First-principles data

Q: What does HSE give for the complex formed by fluorine at the oxygen position and a fluorine interstitial in monoclinic HfO2 (charge -1, spin 1/2, on the O site with 3 Hf at a mean 2.08 Å, about C1 symmetry, nucleus: O with 4 Hf at 2.13 to 2.23 Å, 2.23 Å from the atom with the most spin)?
A: The ¹⁷O A-tensor eigenvalue of smallest magnitude is 0.26 MHz, the ¹⁷O principal hyperfine coupling constant (middle by magnitude) is -0.47 MHz, the principal component of A(¹⁷O) with the largest absolute value is -12.6 MHz and the core-polarization contribution to the ¹⁷O isotropic hyperfine coupling constant is 2.39 MHz.

Task: estimate the HSE result for the complex formed by a hydrogen interstitial and a hydrogen interstitial in HfZrO4 [Pc] (polar orthorhombic phase, Hf and Zr in alternate (001) planes, charge -1, spin 1/2, about C1 symmetry, nucleus: O with 1 H at 2.02 Å, 2 Hf at 2.06 to 2.07 Å and 1 Zr at 2.25 Å, 2.25 Å from the atom with the most spin) (remark: this charge is never the stable one).
Answer: ¹⁷O A-tensor eigenvalue of smallest magnitude -12.4 MHz, ¹⁷O principal hyperfine coupling constant (middle by magnitude) -12.7 MHz, principal component of A(¹⁷O) with the largest absolute value -22.3 MHz and core-polarization contribution to the ¹⁷O isotropic hyperfine coupling constant 1.75 MHz